Computed values

Ti2TaNbN4 [Pmm2, orthorhombic]; optB88-vdW; ΔHf: -1.65 eV/atom
NaHNb2O6 [R3]; PBEsol; ΔHf: -2.22 eV/atom
LaTiAl2O6 [P4/nbm]; r2SCAN (remark: doubtful: it includes the strain energy of another functional's geometry); ΔHf: -3.18 eV/atom
Au2H2PCl [Pm]; MACE-MPA-0 (machine-learned potential) (remark: doubtful: it includes the strain energy of another functional's geometry); ΔHf: -0.01 eV/atom
NbTiN2 [P-6m2, hexagonal]; PBEsol; ΔHf: -1.61 eV/atom
NiCu [Fdd2, orthorhombic]; PBE (remark: doubtful: it includes the strain energy of another functional's geometry); ΔHf: 0.07 eV/atom
lanthanum lutetium oxide [P3m1, trigonal]; rSCAN; ΔHf: -3.83 eV/atom
cubic lanthanum aluminate [Pm-3m, cubic]; SevenNet-0 (machine-learned potential); ΔHf: -3.34 eV/atom [experiment: LaAlO3 (perovskite, R-3c): formation enthalpy = -1801.6 kJ/mol (298 K)]
Zr3O [R32, rhombohedral]; SevenNet-0 (machine-learned potential); ΔHf: -1.38 eV/atom
Hg2Zn2S3Se [P3m1, trigonal]; PBE+D3; ΔHf: -0.50 eV/atom
ZrTa2C3 [C2/c, monoclinic]; PET-MAD-S 1.6 (machine-learned potential); ΔHf: -0.85 eV/atom
BaTaIr6Si4 [P6/mmm, hexagonal]; PBEsol; ΔHf: -0.39 eV/atom
InAlPSb [P3m1, trigonal]; PBEsol; ΔHf: -0.19 eV/atom
ordered Ge1.5Si1.5N4 [C2, monoclinic]; PBE+D3(BJ) (remark: doubtful: it includes the strain energy of another functional's geometry); ΔHf: -0.69 eV/atom
Sr2ZrSnO6 [Pmm2, orthorhombic]; PBEsol; ΔHf: -2.83 eV/atom
rhombohedral bismuth ferrite; rSCAN (remark: doubtful: it includes the strain energy of another functional's geometry); ΔHf: -1.51 eV/atom